Simulation summary

crystal & symmetry & theory & result \\
\hline
Cu2NiBr8 & P-1 & r²SCAN+U+rVV10 & m*_DOS,h 5.9 m_0; effective density of states in the valence band at 300 K 3.6e+20 per cm³; spacing between the uppermost valence band and the next one of like spin 0.01 eV \\
tetragonal Rb2Cu(O2)Cl4 & I4/mmm & r²SCAN+rVV10 & m*_DOS,h 12 m_0; effective density of states in the valence band at 300 K 1e+21 per cm³ \\